Ga2ScAl3B2N8 (Cm)
functional: DFT (PBE)
remark: doubtful: the cell and its end members may not have kept one structure
energy of mixing from GaAl2BN4 and GaSc2BN4 in the Aem2 structure: 43.73 meV/atom